With HSE06 on r2SCAN geometries, we obtain for an In atom (neighbours O at 2.03, 2.16, 2.17, 2.18, 2.25 and 2.36 Å; nearest metal In at 3.15 Å; 5.31 Å from the defect) at an O vacancy with one H 4.0 Å away (charge 0; as H on metal; the missing O was bonded to 4 Zn; the metals nearest to the vacant site are Zn at 1.7 Å, Zn at 1.9 Å, Zn at 2.0 Å, In at 2.5 Å and Zn at 3.2 Å) in amorphous In-Ga-Zn oxide (In:Ga:Zn = 5:1:6) (remark: a learned potential made the glass; it may ionize in a larger cell; this form is never the stable one in HSE06) a local s spin magnetization inside the PAW sphere of 0.003 electrons, a p contribution to the atom's net spin in its projector augmented-wave (PAW) sphere of 0.002 electrons and a local d spin magnetization in the PAW sphere of 0.001 electrons.
Calculations on a nearest-neighbor Va$_\text{O}$–In$_\text{Sn}$ pair in α-SnO [P4/nmm] (net charge +1 e) with r2SCAN (remark: such values missed their lab check, which had only other elements) yield a Sn 3d BE shift vs. defect-free bulk in the initial-state approximation (single atom 4.8 Å from the defect centre, higher-valued of 2 environments at this distance) of 0.30 eV.
With r2SCAN on HSE06 geometries, we obtain for a Br$_\text{O}$ center in monoclinic HfO$_{2}$ [P2$_{1}$/c] (charge +2, spin 1/2, on the O site with 3 Hf at a mean 2.08 Å, about C1 symmetry, nucleus: O with 3 Hf at 2.04 to 2.15 Å, 2.64 Å from the atom with the most spin) (remark: this charge is never the stable one; in a test radical the isotropic part was over 25% off the all-electron value) an isotropic ¹⁷O hyperfine constant A$_{iso}$ of -9.73 MHz and a ¹⁷O anisotropic HFCC A$_{aniso}$ (A∥ = A$_{iso}$ + 2A_aniso) of -7.34 MHz.
Calculations on a N$_\text{Sb}$ center in GaAlSb$_{2}$ [P-4m2] (ordered phase of the alloy) with DD-RSH-CAM (remark: spin-orbit coupling matters here, and is left out; a charge may not be stable) yield a charge-state transition level (0/1-) referenced to the VBM of 1.04 eV, a charge-state transition level (0/1-) under the CBM of 0.12 eV, a charge-state transition level (1-/2-) referenced to the VBM of 1.12 eV and a charge-state transition level (1-/2-) under the CBM of 0.04 eV.
With r2SCAN on HSE06 geometries, we obtain for an Au$_\text{Al}$ center in w-AlN (charge -1, spin 1/2, about C3v symmetry, nucleus: N with 3 Al at 1.86 Å and 1 Au at 2.15 Å, 2.15 Å from the atom with the most spin) (remark: in a test radical the isotropic part was over 25% off the all-electron value) a ¹⁴N isotropic hyperfine coupling constant of 28.6 MHz and a ¹⁴N anisotropic hyperfine constant b (A∥ = a + 2b) of 15.0 MHz.
Calculations on a Rh$_\text{Si}$ center in NiSi$_{2}$ [Fm-3m] with optB86b-vdW on r2SCAN geometries (remark: not checked against measurements; may not be converged with the cell's size) yield a solution energy of Rh relative to bulk Rh and bulk Si of -0.89 eV.
Calculations on the etch step (*Ge)(*GeH)2Ge• + CH2F2(g) → (*Ge)(*GeH)2GeF + CH2F(g) (the dangling bond taking F from CH2F2) on H-covered Ge(110) with one adatom bound to each topmost Ge (simulation cell of 1.36 nm²) with RPBE//r2SCAN+rVV10 (remark: not checked against measurements) yield an energy of adsorption before reaction (negative = favourable) of 0.07 eV, an energy of reaction for infinitely separated reactants and products of 0.44 eV, an E(adsorbed products) − E(separated reactants) of 0.53 eV and an energy required to desorb the volatile reaction product of -0.09 eV.
With harmonic transition-state theory on RPBE//rev-vdW-DF2, we obtain for the decomposition of (CH$_{3}$)$_{3}$CNH$_{2}$* to CH$_{3}$C(CH$_{2}$)(CH$_{3}$)NH$_{2}$* + H* over Rh(111) in the presence of coadsorbed cyclopentadienyl (Cp) at 1.9 nm⁻² (in-plane cell area 1.57 nm²) (remark: may be too fast, as any rise to the separated fragments isn't counted; the reactant is unbound in this method, so this means little) a log10 k$_{f}$(200 °C) in s⁻¹ of 2.1, a log10 k$_{f}$(300 °C) in s⁻¹ of 3.9 and a log10 k$_{f}$(400 °C) in s⁻¹ of 5.1.
Calculations on aqueous-phase oxidative attack of H$_{2}$O$_{2}$ on the Ge–Ge bond of a Ge(OH)F$_{2}$-GeH$_{3}$ cluster representing germanium (pathway other than the lowest located, oxidation via two or more elementary steps, 3 additional waters treated explicitly, 1 molar etchant) with ωB97M-V/SMD//B3LYP-D4 (remark: this method missed its lab check; ωB97M-V's barriers for Ge and SiGe are far above those from measured etch rates) yield a free energy of activation ΔG$_{act}$ (25 °C, max. rise from reactants or any prior minimum) of 114.9 kJ mol⁻¹.
With PBEsol on HSE06 geometries, we obtain for Si on Al's site next to Si on Al's site in theta-Al2O3 [C2/m] (charge +1, spin 1/2, on the Al site with 4 O at a mean 1.77 Å and the Al site with 4 O at a mean 1.77 Å, about Cs symmetry, nucleus: Al with 6 O at 1.86 to 2.00 Å, 3.31 Å from the atom with the most spin) (remark: this charge is never the stable one) a ²⁷Al C$_{Q}$ of 3.41 MHz and a Voronoi spin population of the atom of 0.020 electrons.
Calculations on the binding of Br⁻ to [Ba(H$_{2}$O)$_{9}$]²⁺ in water to give [BaBr(H$_{2}$O)$_{7}$]⁺ and 2 H$_{2}$O with ωB97M-V/SMD//B3LYP-D4 with no outer waters (remark: this method missed its lab check; the method's mean absolute error on like measurements is 9.3 log units) yield a log10 of the stability constant at 25 °C of 3.6 and a ΔG°_rxn(25 °C) of -20.7 kJ mol⁻¹.
With HSE06, we obtain for regular Si-Si bond + 2 F, near the SiO$_{2}$/Si$_{0.75}$Ge$_{0.25}$(001) interface (Si$_{0.75}$Ge$_{0.25}$ strained to Si) (1.5 angstroms inside the Si$_{0.75}$Ge$_{0.25}$ from interface 1) (remark: one site in one model; shallow levels aren't counted; includes a wider rearrangement of the stack; its depth differs with its charge) a charge state with the lowest formation energy at every Fermi level in the Si$_{0.75}$Ge$_{0.25}$ gap of 0.00 e.
With r2SCAN, we obtain for a Zn$_\text{Hf}$ center in HfZrO$_{4}$ [Pc] (spin state with total moment 0 μB for defect charge 0 and 1 μB for defect charge -1) (remark: one charge is never the lowest (negative U); one vibration describes it poorly; from an extrapolated curve; such barriers missed their lab check, and real ones can be far lower) a classical barrier for electron capture at charge state 0 (configuration-coordinate diagram) of 0.01 eV.
Calculations on interstitial O near the a-SiO$_{2}$/a-InGaZnO$_{4}$ interface (5.1 Å into amorphous InGaZnO$_{4}$ from interface 1, bonded to 1 O at charge +2 and to 1 Ga + 1 In + 1 Zn at charge 0) with TASK (remark: one site in one model; a metastable level in HSE06; the glass itself may hold the carrier; includes a wider rearrangement of the stack; the defect moves or rebonds away from this site; its depth differs with its charge; the same calculation in HSE06 missed its lab check) yield an E$_{t}$ − E$_{v}$ (+1/0), a-InGaZnO$_{4}$ of 0.53 eV.
Calculations on Mg on In's site next to Mg on In's site in bixbyite In2O3 [Ia-3] (charge -1, spin 1/2, on the In site with 6 O at a mean 2.18 Å and the In site with 6 O at a mean 2.19 Å, about C1 symmetry, nucleus: Mg with 6 O at 2.10 to 2.18 Å, part of the defect, 2.1 Å from the atom with the most spin) with PBEsol on HSE06 geometries (remark: this charge is never the stable one; the sign means little, as η is near 1) yield a ²⁵Mg NQCC of 4.40 MHz.
With r2SCAN with half a core hole, we obtain for an O atom (neighbours Ga at 1.90 Å (which has 4 O), Zn at 1.95 Å (4 O), In at 2.18 Å (5 O), In at 2.36 Å (6 O); 2.63 Å from the defect) at an O vacancy (charge 0; the missing O was bonded to 1 In, 1 Ga and 2 Zn; nearest metals Ga at 1.5 Å, Zn at 1.5 Å, In at 2.2 Å, Zn at 2.5 Å and Zn at 3.6 Å) in a-InGaZnO$_{4}$ (cooling rate 3 K/ps) (broadened by 1 eV, energy scale aligned to the experimental peak of ZnO) (remark: not checked against measurements; a learned potential made the glass) an O K-edge XAS peak cross-section (1st of 2 peaks) of 1.48 Mb and a X-ray absorption cross-section σ at the 2nd of 2 O K-edge peaks of 0.49 Mb.
Calculations on an O atom (neighbours Ga at 1.88 Å (which has 4 O), Zn at 1.97 Å (4 O), Zn at 2.01 Å (3 O), Zn at 2.03 Å (4 O); 3.19 Å from the defect) at an O vacancy (charge +2; the missing O was bonded to 2 Ga and 1 Zn; nearest metals Zn at 2.3 Å, Ga at 2.9 Å, Ga at 2.9 Å, Zn at 3.0 Å and Zn at 3.2 Å) in amorphous Ga-Zn oxide (Ga:Zn = 1:5) with LAK with a full core hole on r2SCAN geometries (remark: such values missed their lab check; a learned potential made the glass; includes a lasting rearrangement of the glass) yield an O K-edge onset energy relative to that of the same atom in the defect-free cell of 0.30 eV and a change in oxygen K-edge X-ray absorption centroid energy from that of the same atom without the defect of 0.32 eV.
Calculations on Ir(CH$_{2}$CHCH$_{2}$)(CO)$_{3}$* dissociation into Ir(CH$_{2}$CHCH$_{2}$)(CO)$_{2}$* and CO* on Ir(100) with rev-vdW-DF2 (remark: this method puts whole depositions too far uphill) yield a ΔE of reaction with adsorbates at infinite separation of -0.40 eV.
With rev-vdW-DF2, we obtain for the surface dissociation step CHCHCHCHCHC* + * → CCHCHCHCHC* + H* on Al/Ru-terminated RuAl(110) (remark: not checked against measurements) a ΔE of reaction with adsorbates at infinite separation of -0.31 eV.
With PW6B95-D3(BJ)//ωB97X-D3(BJ), we obtain for the pre-reaction complex of the gas-phase ligand exchange SiH$_{3}$Br + AlH$_{3}$ → SiH$_{4}$ + AlH$_{2}$Br (spin multiplicity 1) (remark: not checked against measurements) an enthalpy minus the summed enthalpies of the isolated reactants, all at 298 K of -36.6 kJ mol⁻¹.
Calculations on an O atom (bonded to 3 Ga at 1.83 to 1.94 Å) in amorphous Ga-Zn oxide (Ga:Zn = 5:1) (defect-free, quenched sample 8) with HSE06 on r2SCAN geometries (remark: such values missed their lab check; a learned potential made the glass; the sign means little, as η is near 1) yield a ¹⁷O C_Q of -5.40 MHz.
With harmonic transition-state theory on RPBE//rev-vdW-DF2, we obtain for dissociation of adsorbed HCl into adsorbed Cl and H on Al-terminated Al$_{3}$Ti(110) precovered with 11.4 Cl per nm² (in-plane cell area 1.4 nm²) (remark: the layer has a lower arrangement that the search missed; the surface itself rearranges; counts from the reactant's rearranged layer; the top may be too high, as its layer is in a higher form than the reactant's; may include a further rebuilding of the surface) a log₁₀ of the reaction probability per gas-surface collision at 300 °C, without blocking by the layer of -12.0.
With ωB97X-D3(BJ), we obtain for the homogeneous gas-phase protolytic reaction between TaH$_{3}$I$_{2}$ and H$_{2}$ producing TaH$_{4}$I and HI a length of the new tantalum–hydrogen bond in the first reaction product of 1.75 angstrom, a Mayer bond order (MBO) of the newly formed Ta–H bond in the first product of 0.97, a Ta Hirshfeld charge (first product) of 0.52 e, a d(H–I) of the new bond in the second product of 1.61 angstrom and a MBO of the newly formed H–I bond in product 2 of 0.99.
With ωB97M-V/SMD//B3LYP-D4 with 12 explicit outer waters, we obtain for aqueous [Au(NO3)2(H2O)2]⁺ (square planar, singlet, ligand bound by 2 O; ligand, in any protonation state: nitrate) a Σq_IAO(outer H2O) of 0.61 e.